Bi2GeO5 [Cmc21] by r2SCAN+rVV10 -> E_f -1.59 eV per atom
Ga2Si2O7 [C2/c] by r2SCAN meta-GGA -> E_f -2.56 eV per atom
MgNi3H6 [R-3m] by r2SCAN meta-GGA -> E_f -0.05 eV per atom
Cu2V2O7 [P-1] by r2SCAN+U -> E_f -1.78 eV per atom